Task: estimate the HISS result for an O vacancy in the near-interface region of a SiO2/Si3N4 heterostructure (layer: amorphous SiO2, distance from interface 1: 1.5 Å, bonded atoms: 2 Si) (remark: one site in one model; one charge is only metastable; includes a wider rearrangement of the stack; the carrier is trapped on other atoms nearby; the same calculation in HSE06 missed its lab check).
Answer: +1/0 trap level above the valence band edge of amorphous Si3N4 -0.61 eV